First-principles data

monoclinic ZrO2(010) sandwiched between TiN(001) electrodes with an excess of 5.5 O atoms/nm², model's 17 O atoms bonded to two Zr and one Ti in the monoclinic ZrO2(010) in a stack; PBEsol on r2SCAN geometries (remark: atoms' shifts narrowly missed their lab check; one small model of the interface; the shift's zero is unsure by a few tenths of an eV); mean O 1s binding energy shift in the initial-state approximation with respect to the average line position in monoclinic ZrO2(010) at 3 to 5.5 Å from the metal -0.06 eV; lower end of the range of initial-state O 1s binding-energy shifts, relative to the line averaged over the region of monoclinic ZrO2(010) lying 3 to 5.5 Å from the metal -0.38 eV; maximum initial-state O 1s core-level shift relative to the mean line in monoclinic ZrO2(010) at 3 to 5.5 Å from the metal 0.15 eV
low-density amorphous structure of InGaZnO4 at 4.75 grams per cubic centimetre, 9 O atoms (those within 4 Å of the defect) at an O vacancy holding one H (charge -1; as H on metal; the missing O was bonded to 2 In and 1 Ga; nearest metals Ga at 1.7 Å, In at 1.9 Å, Ga at 3.3 Å, Zn at 3.6 Å and In at 3.7 Å); r²SCAN (remark: not checked against measurements; a learned potential made the glass; it may ionize in a larger cell; metals trap two of the electrons, and in HSE06 such forms are almost never as stable as charge +1; without the cell's charged background, about 0.2 eV higher per unit of positive charge); average initial-state O 1s BE shift vs. the same atoms in the defect-free cell -0.26 eV
non-crystalline In–Ga–Zn oxide with [In]:[Ga]:[Zn] = 2:2:1, 11 non-hydroxyl O atoms (those within 4 Å of the defect) at interstitial H (charge -1; as a hydroxyl; nearest metals Ga at 2.6 Å, In at 2.6 Å, Ga at 2.6 Å, In at 2.7 Å and Ga at 3.1 Å); r²SCAN (remark: not checked against measurements; a learned potential made the glass; it may ionize in a larger cell; metals trap two of the electrons, and in HSE06 such forms are almost never as stable as charge +1; without the cell's charged background, about 0.2 eV higher per unit of positive charge); average initial-state O 1s BE shift vs. the same atoms in the defect-free cell 0.06 eV
amorphous In-Ga-Zn oxide (In:Ga:Zn = 4:2:3), 12 non-hydroxyl O atoms (those within 4 Å of the defect) at interstitial H (charge +1; as a hydroxyl; nearest metals Zn at 2.3 Å, In at 2.6 Å, In at 2.6 Å, Zn at 2.6 Å and In at 3.0 Å); r²SCAN (remark: not checked against measurements; a learned potential made the glass; the structure isn't a minimum in HSE06; includes a lasting rearrangement of the glass; without the cell's charged background, about 0.2 eV higher per unit of positive charge); average initial-state O 1s BE shift vs. the same atoms in the defect-free cell -0.03 eV
amorphous indium zinc oxide with an atomic In:Zn ratio of 1:3, 11 O atoms (those within 4 Å of the defect) at an O vacancy (charge 0; the missing O was bonded to 2 In and 1 Zn; nearest metals Zn at 1.6 Å, In at 1.9 Å, In at 2.3 Å, Zn at 2.7 Å and Zn at 3.1 Å); r²SCAN (remark: not checked against measurements; a learned potential made the glass; it may ionize in a larger cell); average initial-state O 1s BE shift vs. the same atoms in the defect-free cell 0.09 eV
amorphous In-Ga-Zn oxide (In:Ga:Zn = 2:1:1), 12 O atoms (those within 4 Å of the defect) at an O vacancy holding one H (charge -1; as H on metal; the missing O was bonded to 3 In and 1 Zn; nearest metals Zn at 1.8 Å, In at 2.2 Å, In at 2.7 Å, In at 2.8 Å and In at 3.4 Å); r²SCAN (remark: not checked against measurements; a learned potential made the glass; it may ionize in a larger cell; metals trap two of the electrons, and in HSE06 such forms are almost never as stable as charge +1; without the cell's charged background, about 0.2 eV higher per unit of positive charge); average initial-state O 1s BE shift vs. the same atoms in the defect-free cell 0.17 eV
amorphous Ga2O3, 11 O atoms (those within 4 Å of the defect) at interstitial H (charge -1; as H on metal; nearest metals Ga at 1.6 Å, Ga at 2.4 Å, Ga at 2.6 Å, Ga at 2.9 Å and Ga at 2.9 Å); r²SCAN (remark: not checked against measurements; a learned potential made the glass; the structure isn't a minimum in HSE06; usually not the lowest form at this charge; without the cell's charged background, about 0.2 eV higher per unit of positive charge); average initial-state O 1s BE shift vs. the same atoms in the defect-free cell -0.03 eV
non-crystalline In–Ga–Zn oxide with [In]:[Ga]:[Zn] = 1:2:1, 13 non-hydroxyl O atoms (those within 4 Å of the defect) at interstitial H (charge +1; as a hydroxyl; nearest metals Ga at 2.5 Å, Ga at 2.5 Å, In at 2.6 Å, Ga at 2.9 Å and Ga at 3.3 Å); r²SCAN (remark: not checked against measurements; a learned potential made the glass; without the cell's charged background, about 0.2 eV higher per unit of positive charge); average initial-state O 1s BE shift vs. the same atoms in the defect-free cell 0.11 eV
non-crystalline In–Ga–Zn oxide with [In]:[Ga]:[Zn] = 5:1:3, 14 O atoms (those within 4 Å of the defect) at an O vacancy holding one H (charge +1; as H on metal; the missing O was bonded to 3 In and 1 Zn; nearest metals In at 2.0 Å, In at 2.4 Å, In at 2.5 Å, Zn at 2.9 Å and In at 3.4 Å); r²SCAN (remark: not checked against measurements; a learned potential made the glass; the structure isn't a minimum in HSE06; without the cell's charged background, about 0.2 eV higher per unit of positive charge); average initial-state O 1s BE shift vs. the same atoms in the defect-free cell 0.03 eV
HfO2/SiO2 on Si(001), model's 3 O atoms bonded to two Hf and one Si in the amorphous SiO2 on the channel's upper face in a stack; PBEsol on HSE06 geometries (remark: atoms' shifts narrowly missed their lab check; one small model of the interface); site-averaged O 1s core-level binding-energy shift (initial-state approximation, referenced to the mean inside the amorphous SiO2 layer on the upper face of the channel) 0.11 eV; minimum O 1s core-level binding-energy shift (initial-state approximation, referenced to the mean inside the amorphous SiO2 layer on the upper face of the channel) -0.09 eV; upper end of the range of initial-state oxygen 1s XPS shifts from the mean peak position inside the amorphous SiO2 covering the channel's top face 0.38 eV
non-crystalline In–Ga–Zn oxide with [In]:[Ga]:[Zn] = 2:1:2, 9 non-hydroxyl O atoms (those within 4 Å of the defect) at interstitial H (charge -1; as a hydroxyl; nearest metals Zn at 2.4 Å, Zn at 2.4 Å, Zn at 2.6 Å, In at 2.9 Å and In at 3.0 Å); r²SCAN (remark: not checked against measurements; a learned potential made the glass; it may ionize in a larger cell; metals trap two of the electrons, and in HSE06 such forms are almost never as stable as charge +1; includes a lasting rearrangement of the glass; without the cell's charged background, about 0.2 eV higher per unit of positive charge); average initial-state O 1s BE shift vs. the same atoms in the defect-free cell -0.09 eV
non-crystalline In–Ga–Zn oxide with [In]:[Ga]:[Zn] = 1:1:2, 11 O atoms (those within 4 Å of the defect) at interstitial H (charge -1; as H on metal; nearest metals Ga at 1.6 Å, Ga at 2.4 Å, In at 2.4 Å, Zn at 2.5 Å and Zn at 3.2 Å); r²SCAN (remark: not checked against measurements; a learned potential made the glass; usually not the lowest form at this charge; without the cell's charged background, about 0.2 eV higher per unit of positive charge); average initial-state O 1s BE shift vs. the same atoms in the defect-free cell -0.07 eV
all-amorphous Al2O3-on-InGaZn4O7 stack, model's 8 O atoms bonded to two Zn, one Ga and one In in the amorphous InGaZn4O7 in a stack; PBEsol on HSE06 geometries (remark: atoms' shifts narrowly missed their lab check; one small model of the interface); ⟨ΔEB⟩ of O 1s (initial state, zero at the mean line inside the amorphous InGaZn4O7) 0.15 eV; minimum initial-state O 1s core-level shift relative to the mean line inside the amorphous InGaZn4O7 -0.23 eV; maximum initial-state O 1s XPS chemical shift, measured from the mean peak position inside the amorphous InGaZn4O7 0.36 eV
amorphous In-Ga-Zn oxide (In:Ga:Zn = 2:1:3), 12 non-hydroxyl O atoms (those within 4 Å of the defect) at interstitial H (charge +1; as a hydroxyl; nearest metals Zn at 2.4 Å, Zn at 2.4 Å, In at 2.7 Å, In at 2.8 Å and In at 2.8 Å); r²SCAN (remark: not checked against measurements; a learned potential made the glass; without the cell's charged background, about 0.2 eV higher per unit of positive charge); average initial-state O 1s BE shift vs. the same atoms in the defect-free cell 0.14 eV
amorphous indium zinc oxide with an atomic In:Zn ratio of 1:1, 12 O atoms (those within 4 Å of the defect) at an O vacancy (charge +2; the missing O was bonded to 3 In and 1 Zn; nearest metals Zn at 2.1 Å, In at 2.4 Å, In at 2.6 Å, In at 2.7 Å and Zn at 2.8 Å); r²SCAN (remark: not checked against measurements; a learned potential made the glass; without the cell's charged background, about 0.2 eV higher per unit of positive charge); average initial-state O 1s BE shift vs. the same atoms in the defect-free cell 0.18 eV
amorphous indium zinc oxide with an atomic In:Zn ratio of 2:1, 10 O atoms (those within 4 Å of the defect) at interstitial H (charge -1; as H on metal; nearest metals In at 1.9 Å, In at 2.1 Å, In at 3.6 Å, In at 3.7 Å and In at 3.8 Å); r²SCAN (remark: not checked against measurements; a learned potential made the glass; usually not the lowest form at this charge; without the cell's charged background, about 0.2 eV higher per unit of positive charge); average initial-state O 1s BE shift vs. the same atoms in the defect-free cell -0.07 eV
amorphous In-Ga-Zn oxide (In:Ga:Zn = 10:1:1), 11 O atoms (those within 4 Å of the defect) at an O vacancy (charge +2; the missing O was bonded to 4 In; nearest metals In at 2.2 Å, In at 2.5 Å, In at 2.6 Å, In at 2.6 Å and In at 3.7 Å); r²SCAN (remark: not checked against measurements; a learned potential made the glass; without the cell's charged background, about 0.2 eV higher per unit of positive charge); average initial-state O 1s BE shift vs. the same atoms in the defect-free cell 0.28 eV
non-crystalline In–Ga–Zn oxide with [In]:[Ga]:[Zn] = 1:3:6, 11 O atoms (those within 4 Å of the defect) at interstitial H (charge -1; as H on metal; nearest metals Zn at 1.7 Å, Zn at 1.7 Å, Zn at 2.9 Å, Ga at 3.0 Å and Zn at 3.3 Å); r²SCAN (remark: not checked against measurements; a learned potential made the glass; usually not the lowest form at this charge; includes a lasting rearrangement of the glass; without the cell's charged background, about 0.2 eV higher per unit of positive charge); average initial-state O 1s BE shift vs. the same atoms in the defect-free cell 0.13 eV
non-crystalline In–Ga–Zn oxide with [In]:[Ga]:[Zn] = 5:1:6, 12 O atoms (those within 4 Å of the defect) at an O vacancy holding one H (charge +1; as H on metal; the missing O was bonded to 2 In and 2 Zn; nearest metals Zn at 1.9 Å, In at 2.0 Å, In at 2.2 Å, Zn at 2.4 Å and Zn at 3.0 Å); r²SCAN (remark: not checked against measurements; a learned potential made the glass; without the cell's charged background, about 0.2 eV higher per unit of positive charge); average initial-state O 1s BE shift vs. the same atoms in the defect-free cell 0.12 eV
In2O3 with an amorphous structure, 10 O atoms (those within 4 Å of the defect) at interstitial H (charge -1; as H on metal; nearest metals In at 1.8 Å, In at 1.9 Å, In at 2.8 Å, In at 2.9 Å and In at 3.5 Å); r²SCAN (remark: not checked against measurements; a learned potential made the glass; usually not the lowest form at this charge; without the cell's charged background, about 0.2 eV higher per unit of positive charge); average initial-state O 1s BE shift vs. the same atoms in the defect-free cell -0.07 eV
TaN(001)/amorphous Al2O3/TaN(001) with an excess of 4.8 O atoms nm⁻², model's 14 O atoms bonded to four Al in the amorphous Al2O3 in a stack; PBEsol on r2SCAN geometries (remark: atoms' shifts narrowly missed their lab check; one small model of the interface; the stack has a lower, rebuilt form; the shift's zero is unsure by a few tenths of an eV); avg. initial-state O 1s BE shift vs. the mean BE in a-Al2O3, 3–5.5 Å from the metal 0.59 eV; minimum O 1s initial-state CLS with respect to the average line position 3–5.5 Å from the metal in a-Al2O3 -0.22 eV; maximum initial-state O 1s core-level shift relative to the mean line in amorphous Al2O3 3 to 5.5 Å from the metal 1.52 eV
non-crystalline In–Ga–Zn oxide with [In]:[Ga]:[Zn] = 1:4:1, 11 O atoms (those within 4 Å of the defect) at interstitial H (charge -1; as H on metal; nearest metals Ga at 1.6 Å, Ga at 2.2 Å, Ga at 3.2 Å, Ga at 3.3 Å and In at 3.4 Å); r²SCAN (remark: not checked against measurements; a learned potential made the glass; usually not the lowest form at this charge; includes a lasting rearrangement of the glass; without the cell's charged background, about 0.2 eV higher per unit of positive charge); average initial-state O 1s BE shift vs. the same atoms in the defect-free cell 0.03 eV
amorphous HfO2 sandwiched between two Ru(0001) electrodes, model's 5 O atoms bonded to three Hf and one Ru in the amorphous HfO2 in a stack; PBEsol on r2SCAN geometries (remark: atoms' shifts narrowly missed their lab check; one small model of the interface; the stack has a lower, rebuilt form; the shift's zero is unsure by a few tenths of an eV); avg. initial-state O 1s BE shift vs. the mean BE in a-HfO2, 3–5.5 Å from the metal 0.61 eV; minimum O 1s initial-state CLS with respect to the average line position 3–5.5 Å from the metal in a-HfO2 0.24 eV; maximum initial-state O 1s core-level shift relative to the mean line in amorphous HfO2 3 to 5.5 Å from the metal 0.98 eV
amorphous gallium zinc oxide with an atomic Ga:Zn ratio of 1:2, 11 O atoms (those within 4 Å of the defect) at an O vacancy (charge +2; the missing O was bonded to 1 Ga and 3 Zn; nearest metals Ga at 2.1 Å, Zn at 2.2 Å, Zn at 2.4 Å, Zn at 3.1 Å and Zn at 3.1 Å); r²SCAN (remark: not checked against measurements; a learned potential made the glass; without the cell's charged background, about 0.2 eV higher per unit of positive charge); average initial-state O 1s BE shift vs. the same atoms in the defect-free cell 0.26 eV